formula	method	remark	energy relative to the fluorite phase [meV/atom]
Ni2In-type CaF₂	sX-LDA	doubtful: it includes the strain energy of another functional's geometry	204.4